DFT results

## amorphous gallium-zinc oxide (2:1 Ga:Zn), O atom (neighbours Ga at 1.80 Å (which has 4 O), Ga at 1.89 Å (3 O), Zn at 1.93 Å (4 O); 2.68 Å from the defect) at interstitial H (charge -1; as H on metal; nearest metals Ga at 1.6 Å, Ga at 3.3 Å, Ga at 3.4 Å, Ga at 3.5 Å and Ga at 3.5 Å)
DFT-r2SCAN results
remark: not checked against measurements; a learned potential made the glass; usually not the lowest form at this charge; without the cell's charged background, about 0.2 eV higher per unit of positive charge; with the core hole its sign may differ
O 1s BE shift (initial state only) vs. mean O BE of the defect-free film: 0.03 eV
initial-state ΔBE(O 1s) vs. the same atom without the defect: -0.67 eV

## amorphous Ga-Zn oxide (Ga:Zn = 5:1), O atom (bonded to 3 Ga; 1.42 Å from the defect) at an O vacancy (charge +2; the missing O was bonded to 3 Ga; nearest metals Ga at 1.6 Å, Ga at 2.2 Å, Ga at 2.6 Å, Ga at 3.3 Å and Ga at 3.4 Å)
DFT-r2SCAN results
remark: not checked against measurements; a learned potential made the glass; includes a lasting rearrangement of the glass; without the cell's charged background, about 0.2 eV higher per unit of positive charge; with the core hole its sign may differ
O 1s BE shift (initial state only) vs. mean O BE of the defect-free film: -0.16 eV
initial-state ΔBE(O 1s) vs. the same atom without the defect: 0.11 eV

## amorphous 2:3:1 indium-gallium-zinc oxide, O atom (bonded to 1 In and 2 Ga; 3.44 Å from the defect) at an O vacancy (charge +2; the missing O was bonded to 1 In and 2 Ga; nearest metals Ga at 2.3 Å, Ga at 2.4 Å, In at 2.6 Å, Zn at 2.8 Å and Ga at 3.1 Å)
DFT-r2SCAN results
remark: not checked against measurements; a learned potential made the glass; includes a lasting rearrangement of the glass; without the cell's charged background, about 0.2 eV higher per unit of positive charge; with the core hole its sign may differ
O 1s BE shift (initial state only) vs. mean O BE of the defect-free film: 0.10 eV
initial-state ΔBE(O 1s) vs. the same atom without the defect: -0.03 eV

## amorphous indium-gallium oxide (2:1 In:Ga), O atom (bonded to 3 In; 2.85 Å from the defect) at an O vacancy (charge 0; the missing O was bonded to 2 In and 2 Ga; nearest metals In at 1.8 Å, Ga at 1.8 Å, In at 2.1 Å, Ga at 2.3 Å and Ga at 3.7 Å)
DFT-r2SCAN results
remark: not checked against measurements; a learned potential made the glass; with the core hole its sign may differ
O 1s BE shift (initial state only) vs. mean O BE of the defect-free film: -0.59 eV
initial-state ΔBE(O 1s) vs. the same atom without the defect: 0.07 eV

## amorphous indium-gallium oxide (1:5 In:Ga), O atom (bonded to 3 Ga; 3.39 Å from the defect) at an O vacancy (charge 0; the missing O was bonded to 4 Ga; nearest metals Ga at 1.9 Å, Ga at 1.9 Å, Ga at 2.4 Å, Ga at 2.8 Å and Ga at 3.1 Å)
DFT-r2SCAN results
remark: not checked against measurements; a learned potential made the glass; includes a lasting rearrangement of the glass; with the core hole its sign may differ
O 1s BE shift (initial state only) vs. mean O BE of the defect-free film: -0.79 eV
initial-state ΔBE(O 1s) vs. the same atom without the defect: -0.70 eV

## amorphous indium-gallium oxide (1:2 In:Ga), O atom (bonded to 1 In and 2 Ga; 3.02 Å from the defect) at an O vacancy holding one H (charge -1; as H on metal; the missing O was bonded to 3 Ga; nearest metals Ga at 2.0 Å, Ga at 2.0 Å, Ga at 2.6 Å, In at 3.2 Å and Ga at 3.3 Å)
DFT-r2SCAN results
remark: not checked against measurements; a learned potential made the glass; metals trap two of the electrons, and in HSE06 such forms are almost never as stable as charge +1; without the cell's charged background, about 0.2 eV higher per unit of positive charge; with the core hole its sign may differ
O 1s BE shift (initial state only) vs. mean O BE of the defect-free film: 0.23 eV
initial-state ΔBE(O 1s) vs. the same atom without the defect: -0.19 eV

## amorphous Ga2O3, O atom (bonded to 3 Ga; to 2 Ga without the defect; 2.08 Å from the defect) at interstitial H (charge -1; as H on metal; nearest metals Ga at 1.5 Å, Ga at 2.5 Å, Ga at 2.8 Å, Ga at 3.2 Å and Ga at 3.4 Å)
DFT-r2SCAN results
remark: not checked against measurements; a learned potential made the glass; usually not the lowest form at this charge; without the cell's charged background, about 0.2 eV higher per unit of positive charge; with the core hole its sign may differ
O 1s BE shift (initial state only) vs. mean O BE of the defect-free film: -0.82 eV
initial-state ΔBE(O 1s) vs. the same atom without the defect: -0.36 eV

## amorphous In-Ga-Zn oxide (In:Ga:Zn = 1:3:6), O atom (bonded to 1 Ga and 3 Zn; 2.70 Å from the defect) at an O vacancy holding one H (charge +1; as H on metal; the missing O was bonded to 1 Ga and 3 Zn; nearest metals Ga at 1.7 Å, Zn at 2.0 Å, Zn at 2.1 Å, Zn at 2.6 Å and Zn at 3.4 Å)
DFT-r2SCAN results
remark: not checked against measurements; a learned potential made the glass; without the cell's charged background, about 0.2 eV higher per unit of positive charge; with the core hole its sign may differ
O 1s BE shift (initial state only) vs. mean O BE of the defect-free film: 0.53 eV
initial-state ΔBE(O 1s) vs. the same atom without the defect: 0.23 eV

## amorphous In-Zn oxide (In:Zn = 5:1), O atom (bonded to 4 In; 3.50 Å from the defect) at an O vacancy (charge +2; the missing O was bonded to 4 In; nearest metals In at 1.8 Å, In at 2.4 Å, In at 2.9 Å, In at 3.0 Å and Zn at 3.2 Å)
DFT-r2SCAN results
remark: not checked against measurements; a learned potential made the glass; without the cell's charged background, about 0.2 eV higher per unit of positive charge; with the core hole its sign may differ
O 1s BE shift (initial state only) vs. mean O BE of the defect-free film: 0.11 eV
initial-state ΔBE(O 1s) vs. the same atom without the defect: 0.09 eV